MgCrIrS4 (Imma)
functional: r2SCAN
atomic volume: 18.7 Å3/atom

BiLa2O4SbSe2(1 0 0) surface (Amm2)
functional: r2SCAN
specific surface energy: 0.89 J/m^2

CGaHf2N5 (P-6m2)
functional: r2SCAN, averaged at 300 K, over all directions
average effective mass of holes: 1.51 m_0

Cu2Te4TiZn (P-42m), temperature: 900, bands: hse06, carriers: holes, doping: 19
functional: r2SCAN's bands fitted to HSE06's (with spin-orbit coupling)
E_CBM − E_VBM of the bands used (HSE06+SOC): 1.78 eV